Computed values

[HSE12s] TaNbVW, (110) thin film, about 11 Å thick: computed VBM–CBM gap = 0.00 eV
[HSE12] VTa2NbC4 (space group R-3m, no. 166), (11-20) surface plane, 6.2 Å film: computed VBM–CBM gap = 0.00 eV
[HSE06] Zr2TaC2N (space group P3m1, no. 156): computed VBM–CBM gap = 0.00 eV
[HSE06] Ta7Rh6 (space group R-3m, no. 166), (10-11) surface plane, 8.8 Å film: computed VBM–CBM gap = 0.00 eV
[PBEsol] KSrBr3 (space group Cmcm, no. 63): computed VBM–CBM gap = 4.30 eV
[HSE12] ordered HgSe0.5Te0.5 (space group Pmn21, no. 31), (100) surface plane, 4.5 Å film: computed VBM–CBM gap = 2.17 eV
[LDA] Al2AsSb (space group R-3m): computed VBM–CBM gap = 0.00 eV
[PBEsol] U2Ni2In (space group P4/mbm, no. 127), (100) surface plane, 7.4 Å film: computed VBM–CBM gap = 0.00 eV